{"compound": "monoclinic Al2Ga2InPAs4", "space_group": "Cm", "method": "GGA-PBE", "cell volume per atom [Å³/atom]": 24}
{"compound": "TiSi2", "system": "slab cut parallel to the (001) plane, thickness t ≈ 7 Å", "method": "GGA-PBEsol", "lattice constant a [angstrom]": 3.522, "b [angstrom]": 13.37, "average nearest-neighbor distance [angstrom]": 2.453, "out-of-plane distance between the outermost atoms [angstrom]": 5.526}
{"compound": "orthorhombic CuMg2", "space_group": "Fddd", "system": "(010) face, t_film = 6.7 Å", "method": "r²SCAN", "WF [eV]": 3.8}
{"compound": "trigonal Ta2C", "space_group": "P-31m", "method": "GGA-PBEsol", "elastic constant C33 [GPa]": 505.5, "elastic constant C44 [GPa]": 160.4, "Poisson's ratio from the Hill-averaged bulk and shear moduli": 0.274, "isotropic aggregate V_P [km/s]": 5.661, "v_t (polycrystal) [km/s]": 3.161, "Debye temperature from elastic constants [K]": 439.0}